| Formula | Symmetry | Case | Theory | Result |
|---|---|---|---|---|
| Mg8Pd40Sb7P | I4/mmm | (110) surface | DFT (r2SCAN) | surface energy σ 1.40 J/m^2 |
| Hf3Co2Si3 | Cmcm, No. 63 | - | DFT (r2SCAN) | modulus of rigidity (G) 112 GPa; Young's modulus (Y) 278 GPa |